First-principles data

| Formula | Symmetry | System | Method | Remark | Defect formation energy [eV] |
|---|---|---|---|---|---|
| rhombohedral Ba4Ag2Ga | R-3m, no. 166 | neutral V(Ba) defect (5-fold site), 28 atoms per supercell, pure elements as reference | HSE | doubtful: it includes the strain energy of another functional's geometry | 1.28 |
| tetragonal BaAuAgGe2 | I-4m2, no. 119 | neutral V(Au) defect, 25 atoms per supercell, pure elements as reference | GGA-PBEsol | - | 1.24 |
| InSnBi | P3m1 | neutral Sn vacancy, 27-atom cell, from the pure elements | OFR2 | doubtful: it includes the strain energy of another functional's geometry | 0.04 |
| cubic Sc2RhZn | Fm-3m, no. 225 | neutral V(Rh) defect, 32 atoms per supercell, pure elements as reference | optB88-vdW | - | 2.78 |
| tetragonal Ba3Ta2O7 | I4/mmm, no. 139 | neutral V(O) defect (site 3 of 3), 24 atoms per supercell, pure elements as reference | TM | doubtful: it includes the strain energy of another functional's geometry | 6.51 |
| L10 TaIr | - | neutral Ta(Ir) defect, in the tantalum-rich limit, using a cell of 32 atoms | vdW-DF-cx | doubtful: it includes the strain energy of another functional's geometry | 0.48 |
| orthorhombic Ti3ZnO | Cmcm, no. 63 | neutral V(Ti) defect (site 1 of 2), 30 atoms per supercell, pure elements as reference | r²SCAN+D3(BJ) | - | 2.65 |
| LiSrP | P4/nmm | neutral Li vacancy, 24-atom cell, from the pure elements | MS-PBEl | - | 1.89 |
| monoclinic Sc4HfTiO10 | Cm, no. 8 | neutral Ti(Sc) defect (site 2 of 4), 48 atoms per supercell, pure elements as reference | MACE-MPA-0 (machine-learned potential) | - | 0.92 |
| ZrTaS2Te2 | P3m1 | neutral Ta-on-Zr antisite, 24-atom cell, from the pure elements | rVV10 | - | 1.70 |
| VTaO4 | I-4m2 | neutral Ta vacancy, 30-atom cell, from the pure elements | r²SCAN | - | 5.68 |
| hexagonal Zr4C2SiSn | P-6m2, no. 187 | neutral V(C) defect, 32 atoms per supercell, pure elements as reference | SevenNet-0 (machine-learned potential) | - | 2.32 |
| orthorhombic Ti3Ir2CuGaAl2 | Amm2, no. 38 | neutral Ga(Ir) defect, 27 atoms per supercell, pure elements as reference | r²SCAN+SOC | - | 1.61 |
| tetragonal Zr2Pd2Ag2InAl | P-4m2, no. 115 | neutral V(Al) defect, 32 atoms per supercell, pure elements as reference | GGA-PBEsol | - | 2.88 |
| orthorhombic Al3P2Sb | Imm2, no. 44 | neutral V(Al) defect (next to 2 P and 2 Sb), 54 atoms per supercell, pure elements as reference | r²SCAN | - | 3.14 |
| orthorhombic AgBi3O4Br2 | Amm2, no. 38 | neutral V(Br) defect (20-fold site), 30 atoms per supercell, pure elements as reference | r²SCAN | - | 3.32 |
| monoclinic Rb2KTlI4 | P2/m, no. 10 | neutral V(Tl) defect, 32 atoms per supercell, pure elements as reference | GGA-PBEsol | - | 2.08 |
| W3MoSe2Te6 | P3m1 | neutral W interstitial, 36-atom cell, from the pure elements | DFT-LDA | doubtful: it includes the strain energy of another functional's geometry | 3.15 |
| tetragonal Mg2RuPt9 | P4/mmm, no. 123 | neutral V(Pt) defect (site 3 of 4), 24 atoms per supercell, pure elements as reference | HSE | doubtful: it includes the strain energy of another functional's geometry | 1.85 |
| Ba2Pd4SnSb3 | P-4m2 | neutral Sb vacancy (5-fold site), 30-atom cell, from the pure elements | N12 | doubtful: it includes the strain energy of another functional's geometry | 2.30 |
| Cr2Ir | Fd-3m | neutral Cr vacancy, 24-atom cell, Ir-rich | GGA-PBEsol | - | 0.88 |
| monoclinic Sr2AuBiO6 | C2/m, no. 12 | neutral V(Au) defect, 50 atoms per supercell, pure elements as reference | r²SCAN | - | 5.32 |
| HfTiVSe6 | - | neutral Vac(Se) defect (next to 2 Ti and 1 V) in a sheet, 27 atoms per supercell, pure elements as reference | HSE | doubtful: it includes the strain energy of another functional's geometry | 0.63 |
| monoclinic TiMo6Co | C2/m, no. 12 | neutral V(Mo) defect (next to 1 Co, 10 Mo and 3 Ti), 24 atoms per supercell, pure elements as reference | HSE | doubtful: it includes the strain energy of another functional's geometry | 3.85 |
| trigonal In5GaP2As4 | P3m1, no. 156 | neutral As(P) defect (next to 4 In), 36 atoms per supercell, pure elements as reference | PET-OMat-S (machine-learned potential) | - | -0.01 |
| tetragonal indium mononitride (InN) | I4/mmm, no. 139 | neutral V(N) defect, (001) biaxial strain ε = -2.4%, 32-atom cell, In-rich limit | LAK | doubtful: it includes the strain energy of another functional's geometry | 2.77 |
| Pd5CuSn2 | Pbam | neutral N interstitial, 32-atom cell, from the pure elements | vdW-DF3-opt2 | doubtful: it includes the strain energy of another functional's geometry | 2.98 |
| monoclinic Pt11Al5 | P2/m, no. 10 | neutral V(Al) defect (next to 2 Al and 10 Pt), in the platinum-rich limit, using a cell of 32 atoms | r²SCAN+SOC | doubtful: it includes the strain energy of another functional's geometry | 0.50 |
| rhombohedral HgZn3S3Se | R3m, no. 160 | neutral Zn(Hg) defect, 32 atoms per supercell, pure elements as reference | HSE | - | -1.49 |
| monoclinic Tl4ZrTe4 | C2/m, no. 12 | neutral V(Te) defect (next to 4 Tl and 2 Zr), 27 atoms per supercell, pure elements as reference | r²SCAN | - | 2.29 |
| trigonal Au2Cu2Sn3Bi | P3m1, no. 156 | neutral C(i) defect, 32 atoms per supercell, pure elements as reference | r²SCAN+rVV10 | doubtful | 3.84 |
| tetragonal LaRhPdSi2 | I-4m2, no. 119 | neutral Si(i) defect, 25 atoms per supercell, pure elements as reference | TM | doubtful: it includes the strain energy of another functional's geometry | 2.14 |